DFT results

r²SCAN run on ordered Sn0.5Ge0.5C7 (space group P-4m2), under biaxial strain of -1% in the (001) plane finished: E_strain = 3.424 meV/atom, average in-plane stress (σ_xx + σ_yy)/2 (tensile > 0) = -7.059 GPa
GGA-PBEsol run on beta-yttrium disilicate, under biaxial strain of -3% in the (100) plane finished: E_strain = 13.79 meV/atom, average in-plane stress (σ_xx + σ_yy)/2 (tensile > 0) = -5.620 GPa
PET-MAD-S 1.6 (machine-learned potential) run on BaSrHfTiO6 (space group Cm), -1% uniaxial strain along [001] finished: E_strain = 1.070 meV/atom, σ_uniaxial (tensile > 0) = -2.599 GPa
DFT-LDA run on SnSi5 (space group P21/m), under biaxial strain of -1% in the (001) plane finished: E_strain = 2.410 meV/atom, average in-plane stress (σ_xx + σ_yy)/2 (tensile > 0) = -1.526 GPa
MACE-MPA-0+D3(BJ) (machine-learned potential) run on Ga3AsSb2 (space group I-4m2), -2.4% strain applied along the [001] axis finished: E_strain = 2.003 meV/atom, σ_uniaxial (tensile > 0) = -0.979 GPa
MACE-MPA-0 (machine-learned potential) run on Fe3Co2Ni (space group P4/mmm), under biaxial strain of -0.5% in the (100) plane finished: E_strain = 0.311 meV/atom, average in-plane stress (σ_xx + σ_yy)/2 (tensile > 0) = -0.834 GPa
PET-MAD-S 1.6 (machine-learned potential) run on Sr2PbTi3O9 (space group P4/mmm), under biaxial strain of -0.5% in the (001) plane finished: E_strain = 0.680 meV/atom, average in-plane stress (σ_xx + σ_yy)/2 (tensile > 0) = -1.836 GPa
GGA-PBE run on SnGe2Te3 (space group P-3m1), under biaxial strain of -2% in the (0001) plane finished: E_strain = 6.198 meV/atom, average in-plane stress (σ_xx + σ_yy)/2 (tensile > 0) = -1.487 GPa
PET-MAD-S 1.6 (machine-learned potential) run on GaAlO3 (space group P21), +1.5% strain applied along the [100] axis finished: E_strain = 0.945 meV/atom, σ_uniaxial (tensile > 0) = 1.460 GPa
RPBE run on Lu2ScInN4 (space group I-4m2), under biaxial strain of -0.75% in the (110) plane finished: E_strain = 1.695 meV/atom, average in-plane stress (σ_xx + σ_yy)/2 (tensile > 0) = -2.752 GPa
PBE+D3(BJ) run on GeSiO4 (space group Cmmm), +1% uniaxial strain along [001] finished: E_strain = 1.227 meV/atom, σ_uniaxial (tensile > 0) = 4.689 GPa
GGA-PBEsol run on anhydrite II (calcium sulfate), under biaxial strain of +1% in the (100) plane finished: E_strain = 0.923 meV/atom, average in-plane stress (σ_xx + σ_yy)/2 (tensile > 0) = 1.637 GPa
PET-MAD-S 1.6+D3(BJ) (machine-learned potential) run on CO2 (space group C2), -4.5% biaxial strain in the (001) plane, other dimensions held finished: E_strain = 43.46 meV/atom, average in-plane stress (σ_xx + σ_yy)/2 (tensile > 0) = -18.71 GPa
GGA-PBE run on CaC2-type strontium carbide, -1.5% strain applied along the [110] axis finished: E_strain = 1.708 meV/atom, σ_uniaxial (tensile > 0) = -1.406 GPa
GGA-PBE run on Ti12In2TlSn (space group P-6m2), +1.5% strain applied along the [0001] axis (remark: doubtful: it includes the strain energy of another functional's geometry) finished: E_strain = -1.983 meV/atom
r²SCAN run on ordered Ta0.5Nb0.5Al5 (space group P312), under biaxial strain of +0.75% in the (0001) plane finished: E_strain = 0.966 meV/atom, average in-plane stress (σ_xx + σ_yy)/2 (tensile > 0) = 1.429 GPa
GGA-PBEsol run on HfPtSi (space group Pnma), +3.6% biaxial strain in the (001) plane finished: E_strain = 42.80 meV/atom, average in-plane stress (σ_xx + σ_yy)/2 (tensile > 0) = 11.38 GPa
SevenNet-0 (machine-learned potential) run on ScIn2GaN4 (space group Cm), (001) plane strained biaxially by -1.5%, remaining dimensions unchanged finished: E_strain = 6.481 meV/atom, average in-plane stress (σ_xx + σ_yy)/2 (tensile > 0) = -4.918 GPa
GGA-PBE run on Ti2IrNiSi2 (space group P21/m), +1.5% [001] uniaxial strain, lateral dimensions fixed finished: E_strain = 3.015 meV/atom, σ_uniaxial (tensile > 0) = 4.671 GPa
GGA-PBE run on RuAl2 (space group I4/mmm), -0.5% strain applied along the [100] axis finished: E_strain = 0.292 meV/atom, σ_uniaxial (tensile > 0) = -1.174 GPa
rigid-ion Morse (force field) run on akimotoite (magnesium metasilicate), +2% [0001] uniaxial strain, lateral dimensions fixed finished: E_strain = 3.954 meV/atom, σ_uniaxial (tensile > 0) = 6.718 GPa
CHGNet 0.3.0 (machine-learned potential) run on HfCo2Si (space group P4/mmm), -1% strain applied along the [110] axis (remark: doubtful: it relaxed to a cell whose proportions differ from the given one's by over 8%) finished: E_strain = 0.500 meV/atom, σ_uniaxial (tensile > 0) = -1.182 GPa
GGA-PBEsol run on GaAl3As4 (space group Amm2), -3% uniaxial strain along [100] finished: E_strain = 7.336 meV/atom, σ_uniaxial (tensile > 0) = -3.467 GPa
MACE-MPA-0 (machine-learned potential) run on CaIn2Si2 (space group P4mm), under biaxial strain of +3% in the (001) plane finished: E_strain = 4.858 meV/atom, average in-plane stress (σ_xx + σ_yy)/2 (tensile > 0) = 0.871 GPa
GGA-PBEsol run on SnSi2CGe2 (space group P3m1), -3% [0001] uniaxial strain, lateral dimensions fixed finished: E_strain = 11.87 meV/atom, σ_uniaxial (tensile > 0) = -6.522 GPa
SevenNet-0 (machine-learned potential) run on defect chalcopyrite cadmium gallium telluride, -0.75% strain applied along the [001] axis finished: E_strain = 0.122 meV/atom, σ_uniaxial (tensile > 0) = -0.154 GPa
rigid-ion Morse (force field) run on t-zirconia, under biaxial strain of -1% in the (001) plane (remark: doubtful) finished: E_strain = 5.291 meV/atom, average in-plane stress (σ_xx + σ_yy)/2 (tensile > 0) = -7.822 GPa
DFT-LDA run on SiGe (space group P63mc), -1.5% biaxial strain in the (0001) plane finished: E_strain = 6.509 meV/atom, average in-plane stress (σ_xx + σ_yy)/2 (tensile > 0) = -3.430 GPa
rev-vdW-DF2 run on FeNbTe4 (space group Pm), under biaxial strain of -1.5% in the (001) plane (remark: doubtful) finished: E_strain = 4.099 meV/atom
PBE+D3(BJ) run on In2GaAlSb4 (space group P-4m2), +3% [001] uniaxial strain, lateral dimensions fixed finished: E_strain = 5.575 meV/atom, σ_uniaxial (tensile > 0) = 1.861 GPa
DFT-LDA run on 1T-HfSe2 (space group P-3m1), -1% uniaxial strain along [11-20] finished: E_strain = 0.899 meV/atom, σ_uniaxial (tensile > 0) = -1.091 GPa
CHGNet 0.3.0 (machine-learned potential) run on WRuIr2 (space group Pmm2), +1% strain applied along the [001] axis finished: E_strain = 0.675 meV/atom, σ_uniaxial (tensile > 0) = 1.567 GPa